- B11 ZrAg (space group P4/nmm), (001) surface: DFT-r2SCAN WF 4.21 eV
- Ge4 Mo3 Y2 (space group P21/c), (11-1) surface: DFT-r2SCAN WF 4.30 eV
- C2 Ge1 Hf3 (space group P63/mmc), (10-10) surface: DFT-r2SCAN WF 3.81 eV
- Ga2 Mg1 Zr2 (space group P4/mbm), (210) surface: DFT-r2SCAN WF 4.26 eV
- C1 Dy2 O1 (space group C2/c), (24-1) surface: DFT-r2SCAN WF 2.96 eV
- Li2 Si3 Sm2 (space group Cmcm), (001) surface: DFT-r2SCAN WF 3.66 eV
- Sc3SeS2 (space group P63/mmc), (10-10) surface: DFT-PBEsol WF 3.24 eV
- Ga1 Ho1 (space group Cmcm), (010) surface: r2SCAN+rVV10 WF 3.07 eV
- As2 Pd2 Sr1 (space group I4/mmm), (105) surface: DFT-r2SCAN WF 3.31 eV
- Ag4 Ga4 Sr3 (space group Immm), (011) surface: DFT-r2SCAN WF 2.91 eV
- Mn1 O4 Pd1 (space group Cmmm), (010) surface: DFT-r2SCAN WF 7.31 eV
- orthorhombic Fe3B, (011) surface: DFT-r2SCAN WF 4.15 eV